Calculated properties

According to optB88-vdW, GeSi₇C₄ (P3m1) has a density of states within about 0.4 eV of the Fermi level of 0.190 states/eV per atom.
At the DFT-PBEsol level, the (10-10) surface of MoAl5 (P6322) (4.2 Å film) shows a mean distance to the nearest neighbour of 2.633 Å, a distance between the film's outermost nuclei of 2.958 Å and a shortest distance between two atoms of 2.596 Å.
According to PET-MAD-S 1.6 (machine-learned potential), Ge3Si (R3m) has a volume of 22.1 Å³ per atom.
At the DFT (LDA) level, HfN(101̄0) surface (P6₃/mmc) (10.9 Å film) shows a density of states within about 0.2 eV of the Fermi level of 0.386 states/eV per atom.